F-43m BAs with [Ge_As] = 2.3×10²¹ cm⁻³ (6.25% of As sites), periodic dopants in the neutral charge state, lattice vectors of the r2SCAN-relaxed undoped host, spin-orbit effects omitted by TASK on r2SCAN geometries (remark: not checked against measurements) => E_VBM − EF (pristine host, rigid bands, equal hole concentration) 0.669 eV, g(EF) of the undoped host in the rigid-band model at equal hole concentration 5.8e+21 per eV per cm³
F-43m GaAs with [Sn_As] = 1.4×10²¹ cm⁻³ (6.25% of As sites), periodic dopants in the neutral charge state, lattice vectors of the r2SCAN-relaxed undoped host, spin-orbit effects omitted by TASK on r2SCAN geometries (remark: not checked against measurements) => E_VBM − EF (pristine host, rigid bands, equal hole concentration) 0.364 eV, g(EF) of the undoped host in the rigid-band model at equal hole concentration 6.1e+21 per eV per cm³
ZnSe:Na (F-43m, N_Na = 3.4×10²⁰ cm⁻³, 1.56% of Zn sites), periodic dopants in the neutral charge state, lattice vectors of the r2SCAN-relaxed undoped host, spin-orbit effects omitted by DFT (r2SCAN) (remark: not checked against measurements) => E_VBM − EF (pristine host, rigid bands, equal hole concentration) 0.091 eV, g(EF) of the undoped host in the rigid-band model at equal hole concentration 5.7e+21 per eV per cm³
F-43m AlSb with [Mg_Al] = 1.1×10²¹ cm⁻³ (6.25% of Al sites), periodically repeated neutral impurity, at the pure host's r2SCAN+rVV10 lattice constants, SOC not included by LAK on r2SCAN geometries (remark: not checked against measurements) => valence band maximum relative to the Fermi level 0.246 eV, CBM position above EF 1.869 eV
diamond-cubic Ge (Fd-3m) with 3.12% of its atoms replaced by V (1.4×10²¹ cm⁻³), periodically doped with neutral impurities, r2SCAN cell parameters from before doping, excluding SOC, CB edge read at the L point by DFT (r2SCAN) (remark: not checked against measurements) => hole Fermi energy (Ev − EF) with the acceptors replaced by host atoms and their holes compensated by jellium 0.492 eV
InSb:Be (F-43m, N_Be = 4.5×10²⁰ cm⁻³, 3.12% of In sites), periodically repeated neutral impurity, at the pure host's r2SCAN+rVV10 lattice constants, SOC not included by LAK on r2SCAN geometries (remark: not checked against measurements) => valence band maximum relative to the Fermi level 0.193 eV, CBM position above EF 0.552 eV
GaAs:Ca (F-43m, N_Ca = 6.9×10²⁰ cm⁻³, 3.12% of Ga sites), periodic dopants in the neutral charge state, lattice vectors of the r2SCAN-relaxed undoped host, spin-orbit effects omitted by TASK on r2SCAN geometries (remark: not checked against measurements) => valence band maximum relative to the Fermi level 0.170 eV, CBM position above EF 1.687 eV
AlP (F-43m) with Be on 1.56% of the Al sites (3.8×10²⁰ cm⁻³), periodic array of neutral dopants, at the undoped r2SCAN lattice, no spin-orbit coupling by TASK on r2SCAN geometries (remark: not checked against measurements) => hole Fermi energy (Ev − EF) with the acceptors replaced by host atoms and their holes compensated by jellium 0.082 eV